| formula | symmetry | system | functional | result |
|---|---|---|---|---|
| Pt6GeSi | P4/mmm | at 1.5 GPa | vdW-DF-cx | DOS within ~0.2 eV of EF 0.361 states/eV per atom |
| HfTi5Si6 | Pmmm | - | WC | DOS within ~0.4 eV of EF 0.600 states/eV per atom |